amorphous 53ZnO-47SnO$_{2}$ (mol%) | r2SCAN meta-GGA (remark: a learned potential made the glass) | static dielectric constant: 14.129
amorphous 58.7Ga$_{2}$O$_{3}$-41.3ZnO (mol%) | r2SCAN meta-GGA (remark: a learned potential made the glass) | static dielectric constant: 11.473
amorphous La$_{0.55}$Zr$_{0.23}$Lu$_{0.22}$O$_{0.693}$N$_{0.615}$ | r2SCAN meta-GGA (remark: a learned potential made the glass) | static dielectric constant: 24.659
amorphous La34Al7Te59 oxide | r2SCAN meta-GGA (remark: a learned potential made the glass) | static dielectric constant: 16.525
amorphous 90HfO$_{2}$-10ZrO$_{2}$ (mol%) | r2SCAN meta-GGA (remark: a learned potential made the glass) | static dielectric constant: 22.156
amorphous Y44Zr25Al22Hf9 oxide | r2SCAN meta-GGA (remark: a learned potential made the glass) | static dielectric constant: 17.585
amorphous Hf$_{0.85}$Sc$_{0.08}$Si$_{0.07}$O$_{1.627}$N$_{0.222}$ | r2SCAN meta-GGA (remark: a learned potential made the glass) | static dielectric constant: 19.829
amorphous Ge$_{49}$S$_{37}$Se$_{14}$ | r2SCAN meta-GGA (remark: a learned potential made the glass) | static dielectric constant: 17.758
amorphous 59HfO$_{2}$-35ZrO$_{2}$-6BaO (mol%) | r2SCAN meta-GGA (remark: a learned potential made the glass) | static dielectric constant: 20.371
amorphous Hf$_{0.39}$La$_{0.31}$Zr$_{0.3}$O$_{0.961}$N$_{0.589}$ | r2SCAN meta-GGA (remark: a learned potential made the glass) | static dielectric constant: 25.369
amorphous 81.7HfO$_{2}$-14.8Nb$_{2}$O$_{5}$-3.6Bi$_{2}$O$_{3}$ (mol%) | r2SCAN meta-GGA (remark: a learned potential made the glass) | static dielectric constant: 18.911
amorphous 53.8La$_{2}$O$_{3}$-34.9Ta$_{2}$O$_{5}$-11.3BaO (mol%) | r2SCAN meta-GGA (remark: a learned potential made the glass) | static dielectric constant: 23.415